According to PBEsol (partly with r2SCAN force constants) + T-matrix and Boltzmann transport, a C atom occupying a Zn lattice site in wurtzite zinc monoxide [P6₃mc] (off-centre C configuration, q = +2, n_def = 1 × 10^20 cm^-3, phonon–electron scattering omitted) (remark: the same calculation in r2SCAN missed its lab check on dopants that give free carriers; the defect's scattering is probably a little low; the longest shear waves are probably too slow; rough, as an atom is too loosely held to be harmonic) has a ⟨τ_ph-def⁻¹⟩ at 0.5 THz of 0.47 ns⁻¹ and a ⟨τ_ph-def⁻¹⟩ at 1 THz of 19 ns⁻¹.
At the HSE06 (partly with r2SCAN force constants) + T-matrix and Boltzmann transport level, a Ge atom occupying a C lattice site in 4H-carborundum (polytype 4H, site C_h, charge state 0, N_def = 1E20 cm^-3) (remark: the same calculation in r2SCAN missed its lab check) shows a ⟨τ_ph-def⁻¹⟩ at 2 THz of 0.54 ns⁻¹, a ⟨τ_ph-def⁻¹⟩ at 3 THz of 4.2 ns⁻¹, a ⟨τ_ph-def⁻¹⟩ at 4 THz of 32 ns⁻¹, a ⟨τ_ph-def⁻¹⟩ at 6 THz of 240 ns⁻¹, a ⟨τ_ph-def⁻¹⟩ at 8 THz of 100 ns⁻¹ and a ⟨τ_ph-def⁻¹⟩ at 12 THz of 95 ns⁻¹.
At the r2SCAN + T-matrix and Boltzmann transport level, Fe on Ga's site in alpha-Ga2O3 [R-3c] (neutral, 5 unpaired electrons, 1e20 defects/cm³) (remark: this method missed its lab check; leaves out scattering by the defect's spin or reorientation) shows a ⟨τ_ph-def⁻¹⟩ at 1.5 THz of 0.033 ns⁻¹, a ⟨τ_ph-def⁻¹⟩ at 2 THz of 0.11 ns⁻¹, a ⟨τ_ph-def⁻¹⟩ at 3 THz of 0.68 ns⁻¹, a ⟨τ_ph-def⁻¹⟩ at 4 THz of 2.9 ns⁻¹, a ⟨τ_ph-def⁻¹⟩ at 6 THz of 2.0 ns⁻¹ and a ⟨τ_ph-def⁻¹⟩ at 8 THz of 5.2 ns⁻¹.
According to HSE06 (partly with r2SCAN force constants) + T-matrix and Boltzmann transport, P on O's site in ZnInGaO4 [R3m] (ordered model, (3 Ga + 1 Zn)-coordinated O site, charge +1, P relaxed off the site, no free-carrier scattering, 1e20 defects/cm³) (remark: the same calculation in r2SCAN missed its lab check on dopants that give free carriers; the defect's scattering is probably a little low; the real, disordered material conducts heat much less well) has a ⟨τ_ph-def⁻¹⟩ at 0.5 THz of 0.047 ns⁻¹, a ⟨τ_ph-def⁻¹⟩ at 1 THz of 0.98 ns⁻¹, a ⟨τ_ph-def⁻¹⟩ at 1.5 THz of 8.0 ns⁻¹, a ⟨τ_ph-def⁻¹⟩ at 2 THz of 60 ns⁻¹, a ⟨τ_ph-def⁻¹⟩ at 3 THz of 77 ns⁻¹ and a ⟨τ_ph-def⁻¹⟩ at 4 THz of 120 ns⁻¹.
At the HSE06 (partly with r2SCAN force constants) + T-matrix and Boltzmann transport level, a C atom occupying an Al lattice site in wurtzite aluminium nitride [P6₃mc] (off-centre C configuration, q = -1, n_def = 1 × 10^20 cm^-3, phonon–electron scattering omitted) (remark: the same calculation in r2SCAN missed its lab check on dopants that give free carriers; the defect's scattering is probably a little low) shows a ⟨τ_ph-def⁻¹⟩ at 2 THz of 0.41 ns⁻¹, a ⟨τ_ph-def⁻¹⟩ at 3 THz of 2.3 ns⁻¹, a ⟨τ_ph-def⁻¹⟩ at 4 THz of 8.6 ns⁻¹, a ⟨τ_ph-def⁻¹⟩ at 6 THz of 110 ns⁻¹, a ⟨τ_ph-def⁻¹⟩ at 8 THz of 130 ns⁻¹ and a ⟨τ_ph-def⁻¹⟩ at 12 THz of 140 ns⁻¹.
At the PBEsol (partly with r2SCAN force constants) + T-matrix and Boltzmann transport level, Si on C's site in C [Fd-3m] (neutral, 1e20 defects/cm³) (remark: the same calculation in r2SCAN missed its lab check) shows a ⟨τ_ph-def⁻¹⟩ at 4 THz of 0.17 ns⁻¹, a ⟨τ_ph-def⁻¹⟩ at 6 THz of 0.96 ns⁻¹, a ⟨τ_ph-def⁻¹⟩ at 8 THz of 4.0 ns⁻¹, a ⟨τ_ph-def⁻¹⟩ at 12 THz of 110 ns⁻¹, a ⟨τ_ph-def⁻¹⟩ at 16 THz of 150 ns⁻¹ and a ⟨τ_ph-def⁻¹⟩ at 24 THz of 79 ns⁻¹.
According to r2SCAN + T-matrix and Boltzmann transport, C on As's site in zinc-blende InAs [F-43m] (charge -1, no free-carrier scattering, 1e20 defects/cm³) (remark: this method missed its lab check on dopants that give free carriers; the defect's scattering is probably a little low; the host's gap nearly or wholly closes in this functional) has a ⟨τ_ph-def⁻¹⟩ at 0.5 THz of 0.042 ns⁻¹, a ⟨τ_ph-def⁻¹⟩ at 1 THz of 1.5 ns⁻¹, a ⟨τ_ph-def⁻¹⟩ at 1.5 THz of 23 ns⁻¹ and a ⟨τ_ph-def⁻¹⟩ at 2 THz of 72 ns⁻¹.
According to r2SCAN + T-matrix and Boltzmann transport, a substitutional Er impurity in diamond cubic elemental silicon (off-centre Er configuration, q = -1, n_def = 1 × 10^20 cm^-3, phonon–electron scattering omitted) (remark: this method missed its lab check on dopants that give free carriers; rough, as an atom is too loosely held to be harmonic) has a ⟨τ_ph-def⁻¹⟩ at 1 THz of 980 ns⁻¹, a ⟨τ_ph-def⁻¹⟩ at 1.5 THz of 14 ns⁻¹, a ⟨τ_ph-def⁻¹⟩ at 2 THz of 270 ns⁻¹, a ⟨τ_ph-def⁻¹⟩ at 3 THz of 100 ns⁻¹, a ⟨τ_ph-def⁻¹⟩ at 4 THz of 200 ns⁻¹ and a ⟨τ_ph-def⁻¹⟩ at 6 THz of 170 ns⁻¹.
According to PBEsol (partly with r2SCAN force constants) + T-matrix and Boltzmann transport, a H atom occupying an As lattice site in zinc-blende gallium monoarsenide (off-centre H configuration, q = +2, n_def = 1 × 10^20 cm^-3, phonon–electron scattering omitted) (remark: the same calculation in r2SCAN missed its lab check on dopants that give free carriers; the defect's scattering is probably a little low; rough, as an atom is too loosely held to be harmonic) has a ⟨τ_ph-def⁻¹⟩ at 0.5 THz of 1.4 ns⁻¹, a ⟨τ_ph-def⁻¹⟩ at 1 THz of 61 ns⁻¹, a ⟨τ_ph-def⁻¹⟩ at 1.5 THz of 140 ns⁻¹, a ⟨τ_ph-def⁻¹⟩ at 2 THz of 100 ns⁻¹, a ⟨τ_ph-def⁻¹⟩ at 3 THz of 86 ns⁻¹ and a ⟨τ_ph-def⁻¹⟩ at 4 THz of 46 ns⁻¹.